First-principles data

Task: estimate the GGA-PBE result for Si4Ge3C (space group P-43m).
Answer: cell length a 5.299 Å, density ρ 3.820 g/cc, avg. NN distance rNN 2.169 Å, min. C–1NN distance 2.034 Å and longest C–neighbour distance in the first coordination sphere 2.034 Å